Calculated properties

the gas-phase dissociative ionization e⁻ + AsOF → AsO⁺ + F + 2 e⁻ | B2GP-PLYP-D3(BJ)//ωB97X-D3(BJ) (remark: not checked against measurements) | thermochemical threshold energy at 0 K: 13.04 eV
gas-phase dissociative ionization e⁻ + GeMe3(OSiH3) → GeMe2(OSiH3)⁺ + CH3 + 2 e⁻ | r2SCAN-D4//ωB97X-D3(BJ) (remark: not checked against measurements) | thermochemical threshold energy at 0 K: 9.74 eV
appearance of Cl⁺ from gaseous IrCl3 under electron impact (co-products: IrCl2 + 2 e⁻) | ωB97M-V//ωB97X-D3(BJ) (remark: not checked against measurements) | thermochemical threshold energy at 0 K: 15.32 eV
electron-induced ion-pair dissociation of gaseous ZrF$_{4}$(OH$_{2}$) into H$_{2}$O⁺ and ZrF$_{4}$⁻ | PBE0-D3(BJ)//ωB97X-D3(BJ) (remark: not checked against measurements) | thermochemical threshold energy at 0 K: 12.50 eV
gas-phase dissociative ionization e⁻ + InMe2(NEt2) → InMe2⁺ + NEt2 + 2 e⁻ | ωB97M-V//ωB97X-D3(BJ) (remark: not checked against measurements) | thermochemical threshold energy at 0 K: 8.47 eV
the gas-phase dissociative electron attachment e⁻ + BeI2 → BeI⁻ + I | B2GP-PLYP-D3(BJ)//ωB97X-D3(BJ) (remark: not checked against measurements) | thermochemical threshold energy at 0 K: 2.63 eV
gas-phase dissociative electron attachment e⁻ + BMe2(NHtBu) → BMe(NHtBu)⁻ + CH3 | ωB97M-V//ωB97X-D3(BJ) (remark: not checked against measurements) | thermochemical threshold energy at 0 K: 4.30 eV
dissociative electron capture by gaseous ZnHCl to give ZnCl⁻ and atomic hydrogen | PBE0-D3(BJ)//ωB97X-D3(BJ) (remark: not checked against measurements) | thermochemical threshold energy at 0 K: 1.19 eV